Calculated properties

Q: What does HSE06 give for CuLiP2Sr2 [Pmm2, No. 25] ((1+1) SL)?
A: The theoretical band gap is 0.57 eV.

Q: What does PBEsol give for CoNiPt2Ru2V2 [Pmmm, No. 47] ((1+1) SL)?
A: The enthalpy of formation is -0.32 eV/atom.

Task: estimate the PBEsol result for BiCoGaInLa [Pmmm, No. 47] ((1+1) SL).
Answer: mean density of states in a window of roughly ±0.4 eV centred on EF 0.608 states/eV per atom, G_Hill 33.04 GPa, Young's modulus (Voigt–Reuss–Hill average) 86.22 GPa, highest Γ-point phonon frequency of the simulation cell 329.7 cm^-1, Voigt-Reuss-Hill Poisson ratio ν_VRH 0.305 and longitudinal sound velocity vl (polycrystalline) 3.736 km/s

Task: estimate the PBEsol result for Gd2Ni2SnGe [P-6m2] (1 + 1 superlattice).
Answer: ρ 8.986 g/cm^3, avg. NN distance rNN 2.673 angstrom, lattice constant a 4.332 angstrom, length of lattice vector c 7.088 angstrom, mean interatomic distance between germanium and its 3 nearest neighbouring atoms 2.501 angstrom and mean interatomic distance between tin and its 3 nearest neighbouring atoms 2.501 angstrom

Task: estimate the WC result for TiSeS [Imma] (1 + 1 superlattice).
Answer: mean density of states in a window of roughly ±0.4 eV centred on EF 0.290 states/eV per atom

Task: estimate the r2SCAN result for AgAuBa2F2O4Sr2 [Cm, No. 8] ((2+2) SL).
Answer: CBM effective mass 0.95 mₑ

Task: estimate the PET-OMat-S (machine-learned potential) result for LaAg2AlIn [I4mm] (1 + 1 superlattice).
Answer: K0 67 GPa

Q: What does OFR2 give for ζ-Fe2N-type CW2?
A: The mean density of states in a window of roughly ±0.4 eV centred on EF is 0.484 states/eV per atom.